Computed values

Crystal & Symmetry & Method & Result \\
\hline
Sc$_{4}$Sb$_{3}$Se & Pmm2 & r²SCAN & density of states at the Fermi level with spin-orbit coupling 0.39 per eV per atom \\
KNa$_{9}$Tl$_{3}$ & C2/m & r²SCAN & density of states at the Fermi level with spin-orbit coupling 0.41 per eV per atom \\
Y2WCoSi2C & Cm & r²SCAN & density of states at the Fermi level with spin-orbit coupling 0.58 per eV per atom; spin-orbit-corrected cohesive energy E$_{coh}$ 5.91 eV/atom \\
Zr$_{2}$RhPt$_{9}$ & P4/mmm & r²SCAN & density of states at the Fermi level with spin-orbit coupling 0.76 per eV per atom; spin-orbit-corrected cohesive energy E$_{coh}$ 5.93 eV/atom \\